First-principles data

| compound | space group | system | method | remark | result |
|---|---|---|---|---|---|
| Al11RhLa | P-1, #2 | neutral interstitial Rh, simulation box of 26 atoms | WC | - | density of states within about 0.4 eV of the Fermi level 0.393 states/eV per atom |
| ScWCr4 | F-43m | Mo substituting for W, 25% Mo | DFT (PBEsol) | - | density of states within about 0.4 eV of the Fermi level 0.759 states/eV per atom |
| Mo3Ti2Si4 | P21/c, #14 | Si-site In (next to 4 Mo, 1 Si and 4 Ti), site fraction 1/16 | HISS | - | density of states within about 0.4 eV of the Fermi level 0.429 states/eV per atom |
| CaZn11 | I41/amd | - | BEEF-vdW | - | density of states within about 0.4 eV of the Fermi level 0.200 states/eV per atom |
| Cr3Ta4 | P6/mmm, #191 | - | SCAN | - | density of states within about 0.4 eV of the Fermi level 0.814 states/eV per atom |
| L12 Co3Ta | - | Co-site In, site fraction 1/24 | r2SCAN meta-GGA | - | density of states within about 0.4 eV of the Fermi level 0.777 states/eV per atom |
| SrCa2LaIr | P2/m | Fe substituting for Ir, 1 in 6 | r2SCAN meta-GGA | - | density of states within about 0.4 eV of the Fermi level 0.709 states/eV per atom; spin polarisation near the Fermi level -2.63 %; largest spin moment on one atom 2.819 μB |
| Ba2Nb5O9 | P4/mmm | La substituting for Ba, 1 in 4 | SOGGA | - | density of states within about 0.4 eV of the Fermi level 0.254 states/eV per atom |
| LaPtSn2 | P21/m | K substituting for La (15-fold site), 1 in 8 | vdW-DF-cx | - | density of states within about 0.4 eV of the Fermi level 0.386 states/eV per atom |
| InCuPd2Sc4 | R-3m, #166 | neutral Sc on the Cu site, simulation box of 32 atoms | DFT (PBEsol) | - | density of states within about 0.4 eV of the Fermi level 0.925 states/eV per atom |
| Cr2WNb | P4/mmm, #123 | - | DFT (PBEsol) | - | density of states within about 0.4 eV of the Fermi level 0.633 states/eV per atom |
| Zr2HfS2Te4 | Cm, #8 | - | TM | - | density of states within about 0.4 eV of the Fermi level 0.255 states/eV per atom |
| Sn4Ru4Sr3 | I-42m, #121 | neutral interstitial Sr, simulation box of 33 atoms | GAM | - | density of states within about 0.4 eV of the Fermi level 0.708 states/eV per atom |
| WNbTa2C3 | R3m, #160 | - | DFT (PBEsol) | - | density of states within about 0.4 eV of the Fermi level 0.374 states/eV per atom |
| Pt3SnSe8 | P2/m, #10 | - | rVV10 | - | density of states within about 0.4 eV of the Fermi level 0.233 states/eV per atom |
| ZnAl5S8 | F-43m | - | DFT (PBEsol) | doubtful | density of states within about 0.4 eV of the Fermi level 0.159 states/eV per atom |
| SrMg8Zn4 | C2/m | neutral Mg-on-Zn antisite, 26-atom cell | r²SCAN+D3(BJ) | doubtful | density of states within about 0.4 eV of the Fermi level 0.354 states/eV per atom |
| delafossite PdCoO2 | R-3m | Y substituting for Pd, 1 in 7 | r2SCAN meta-GGA | - | density of states within about 0.4 eV of the Fermi level 0.222 states/eV per atom |
| Zn3Cu2PtHf3 | P-62m, #189 | Zn-site Cd, 16.7% Cd substitution | DFT-LDA | - | density of states within about 0.4 eV of the Fermi level 0.714 states/eV per atom |
| Ti5C4N | R-3m, #166 | C-site B (site 2 of 2), site fraction 1/16 | HSE06 hybrid DFT | - | density of states within about 0.4 eV of the Fermi level 0.130 states/eV per atom |
| Ga3InN2As2 | Cmm2, #35 | N-site C, site fraction 1/8 | r2SCAN meta-GGA | - | density of states within about 0.4 eV of the Fermi level 0.130 states/eV per atom |
| A15 RhCr3 | - | Rh-site Fe, site fraction 1/8 | optB88-vdW | - | density of states within about 0.4 eV of the Fermi level 1.555 states/eV per atom; spin polarisation near the Fermi level 4.23 %; net spin moment of the cell 6.947 μB; largest spin moment on one atom 2.469 μB |
| AlCuAu | Ama2, #40 | neutral Al vacancy, simulation box of 36 atoms | HSE06 hybrid DFT | - | density of states within about 0.4 eV of the Fermi level 0.239 states/eV per atom |
| Ni6InSn | P-6m2 | - | optB86b-vdW | - | density of states within about 0.4 eV of the Fermi level 1.097 states/eV per atom |
| MoPt2-type Pt2W | - | Pt-site In, 25% In substitution | DFT (PBEsol) | - | density of states within about 0.4 eV of the Fermi level 0.638 states/eV per atom |
| Pt2NiCoFe12 | I4/mmm, #139 | - | DFT (PBEsol) | - | density of states within about 0.4 eV of the Fermi level 0.917 states/eV per atom; spin polarisation near the Fermi level -45.57 %; largest spin moment on one atom 2.691 μB; energy of mixing from Fe6CoPt and Fe6NiPt in the P4/mmm structure 2.323 meV/atom |
| Cr4GeC2P | P-6m2, #187 | P-site As, site fraction 1/4 | HSE06 hybrid DFT | - | density of states within about 0.4 eV of the Fermi level 0.253 states/eV per atom; spin polarisation near the Fermi level 1.41 %; net spin moment of the cell 41.22 μB; largest spin moment on one atom 2.680 μB |
| Ta3NbV6Si6 | Amm2 | Ti substituting for Ta (next to 5 Si, 2 Ta and 8 V), 1 in 6 | r²SCAN+SOC | - | density of states within about 0.4 eV of the Fermi level 0.609 states/eV per atom |
| MgBa2SbO6 | Fm-3m, #225 | Sb-site Mn, site fraction 1/4 | HSE03 | doubtful: the cells may be in different spin or electronic states, so their differences needn't come from the stated change | density of states within about 0.4 eV of the Fermi level 0.328 states/eV per atom |
| Mo2TiSi2C5 | R3m, #160 | neutral Ti vacancy, simulation box of 40 atoms | rev-vdW-DF2 | - | density of states within about 0.4 eV of the Fermi level 0.367 states/eV per atom |
| Ni3GeSi2 | P21/m, #11 | - | OFR2 | - | density of states within about 0.4 eV of the Fermi level 0.319 states/eV per atom |
| SnInNi3Se2 | R-3m, #166 | neutral Sn on the Ni site, simulation box of 28 atoms | r²SCAN-L | - | density of states within about 0.4 eV of the Fermi level 0.498 states/eV per atom |